{"compound": "VPdTe4", "space_group": "Cm", "method": "r2SCAN+D3(BJ)", "density of states within about 0.2 eV of the Fermi level [states/eV per atom]": 0.409, "spin polarisation near the Fermi level [%]": 8.89, "largest spin moment on one atom [μB]": 1.461}
{"compound": "Pt2Co2SiGe", "space_group": "P4mm", "system": "Al substituting for Si, 1 in 4", "method": "HSE03", "density of states within about 0.4 eV of the Fermi level [states/eV per atom]": 0.207, "spin polarisation near the Fermi level [%]": -35.10, "net spin moment of the cell [μB]": 8.761, "largest spin moment on one atom [μB]": 1.641}
{"compound": "(110)-oriented tetragonal AgCu₃ surface", "space_group": "No. 123", "system": "9.5 Å thin film", "method": "HSE12", "density of states within about 0.2 eV of the Fermi level [states/eV per atom]": 0.199}
{"compound": "(001)-oriented B19 MoRh surface", "system": "14.3 Å thin film", "observed": "bulk MoRh (phase not stated): band gap 0 eV (a metal, no gap)", "method": "HSE06", "calculated band gap [eV]": 0.00}
{"compound": "monoclinic Cu₃In₅Ni₂", "space_group": "No. 8", "method": "HISS", "calculated band gap [eV]": 0.00}
{"compound": "(100)-oriented o-erbium manganite surface", "system": "8.2 Å thin film", "method": "PBEsol", "remark": "doubtful", "largest spin moment on one atom [μB]": 2.867}
{"compound": "hexagonal BaMg₁₂SrZn₈", "space_group": "No. 187", "method": "BEEF-vdW", "energy of mixing from BaMg6Zn4 and SrMg6Zn4 in the P-6m2 structure [meV/atom]": -0.445}
{"compound": "orthorhombic AuSiY", "space_group": "No. 62", "method": "HSE06", "remark": "doubtful: it includes the strain energy of another functional's geometry", "energy of formation [eV/atom]": -0.88}
{"compound": "(100)-oriented orthorhombic Al₂AsP surface", "space_group": "No. 29", "system": "10.2 Å thin film", "method": "HSE06", "surface energy [J/m2]": 0.66}
{"compound": "rhombohedral HfSe₈Zr₃", "space_group": "No. 166", "system": "nanosheet, number of layers: 1", "method": "HSE06+D3", "electron affinity [eV]": 4.99}
{"compound": "tetragonal Al₂MoO₆", "space_group": "No. 136", "method": "r2SCAN", "lattice constant a [Å]": 4.485, "lattice constant c [Å]": 8.575}
{"compound": "monoclinic Mo₃Na₂O₁₆Te₃", "space_group": "No. 5", "system": "neutral O vacancy (site 3 of 8), 24-atom supercell, referenced to the pure elements", "method": "PBEsol", "defect formation energy [eV]": 3.17}
{"compound": "(110)-oriented tetragonal Ru₅YZr₄ surface", "space_group": "No. 123", "system": "4.6 Å thin film", "method": "BEEF-vdW", "density of states within about 0.2 eV of the Fermi level [states/eV per atom]": 0.820}
{"compound": "rhombohedral Ba₃O₃S₂Si", "space_group": "No. 160", "method": "HSE06", "remark": "doubtful: the cell and its end members may not have kept one structure", "energy of mixing from Ba3SiO5 and Ba3SiS5 in the P-43m structure [meV/atom]": -2.036}
{"compound": "orthorhombic GeRh₅Sc₆", "space_group": "No. 71", "system": "neutral Ge-on-Rh antisite defect (site 3 of 3), 24 atoms per supercell", "method": "HSEsol", "density of states within about 0.4 eV of the Fermi level [states/eV per atom]": 0.408}
{"compound": "(11-20)-oriented hexagonal AlN₂SiTi₄ surface", "space_group": "No. 187", "system": "5.9 Å thin film", "method": "HSE12s", "calculated band gap [eV]": 0.00}
{"compound": "orthorhombic CoPdPt₇", "space_group": "No. 42", "method": "OFR2", "calculated band gap [eV]": 0.00}
{"compound": "Zr2In", "space_group": "P63/mmc", "method": "PET-OMAD-S (machine-learned potential)", "volume [Å³/atom]": 21.6}
{"compound": "(101)-oriented tetragonal Hf₅MnSb₂ surface", "space_group": "No. 140", "system": "12.2 Å thin film", "method": "PBEsol", "surface energy [J/m2]": 1.78}
{"compound": "monoclinic Fe₉Ge", "space_group": "No. 12", "method": "PBEsol", "lowest optical phonon at the zone centre (negative if imaginary) [cm⁻¹]": 140.4}
{"compound": "tetragonal AsAu₅Mg", "space_group": "No. 123", "method": "r2SCAN", "density of states within about 0.4 eV of the Fermi level [states/eV per atom]": 0.352}
{"compound": "rhombohedral Cu₅Mo", "space_group": "No. 167", "system": "neutral Cu vacancy (next to 10 Cu and 2 Mo), 36 atoms per supercell", "method": "HISS", "density of states within about 0.4 eV of the Fermi level [states/eV per atom]": 0.451}
{"compound": "tetragonal NbSi₆W₂", "space_group": "No. 139", "method": "PET-OMat-S (machine-learned potential)", "bulk modulus [GPa]": 196}
{"compound": "(010)-oriented monoclinic BiCuMnSe₃ surface", "space_group": "No. 11", "system": "3.9 Å thin film", "method": "r2SCAN", "remark": "not the ground state", "electron affinity [eV]": 4.23}
{"compound": "orthorhombic AgBa₂Sr", "space_group": "No. 62", "method": "r2SCAN", "volume [Å³/atom]": 47.9}
{"compound": "rhombohedral Al₃GaInSb₅", "space_group": "No. 160", "method": "MACE-MPA-0 (machine-learned potential)", "remark": "without LO-TO splitting", "top optical phonon [cm-1]": 284}
{"compound": "HfGe3O8", "space_group": "P2", "method": "r2SCAN", "energy of formation [eV/atom]": -2.31}
{"compound": "(010)-oriented monoclinic Ba₃Bi₄In₂ surface", "space_group": "No. 12", "system": "4.9 Å thin film", "method": "optB88-vdW", "density of states within about 0.2 eV of the Fermi level [states/eV per atom]": 0.390}
{"compound": "(110)-oriented tetragonal Cu₄GaY₅ surface", "space_group": "No. 123", "system": "7.3 Å thin film", "method": "HSE12s", "work function [eV]": 3.29}
{"compound": "Sc2Rh5B2Ge", "space_group": "P4/mbm", "system": "Si substituting for Ge, 1 in 4", "method": "r2SCAN", "density of states within about 0.4 eV of the Fermi level [states/eV per atom]": 0.249}
{"compound": "trigonal Cs₆OTe₂", "space_group": "No. 147", "system": "I-for-Te substitution, substitution level 1/6", "method": "HSE06", "calculated widest gap near the Fermi level [eV]": 2.041, "largest spin moment on one atom [μB]": 0.006}
{"compound": "tetragonal N₃Nb₄", "system": "Na-for-Nb substitution (5-fold site), substitution level 1/20", "method": "r2SCAN", "substitution energy [eV]": 1.27}